Formula	Method	Remark	Result
CH<sub>3</sub>NH(a) → CH<sub>3</sub>(a) + NH(a) on the ruthenium (10-11) surface	rev-vdW-DF2	this method missed its lab check	activation barrier from the adsorbed reactant 1.21 eV
surface reaction CH<sub>2</sub>CHC(O)CHCHCCH_ads → CHCHC(O)CHCHCCH_ads + H_ads on single-crystal Mo(110)	r²SCAN+rVV10//rev-vdW-DF2	the same calculation in rev-vdW-DF2 missed its lab check	activation barrier from the adsorbed reactant 0.60 eV; energy of the transition state relative to the gas-phase reactant -7.37 eV